DFT results

Compound & Symmetry & Functional & G [GPa] & Modulus of elasticity in tension [GPa] \\
\hline
PdAg$_3$F$_6$ & P2$_1$/c, No. 14 & r2SCAN & 9 & 25 \\